First-principles data

Pb5SSe3Te (#107) by r2SCAN+SOC => calculated energy gap 0.27 eV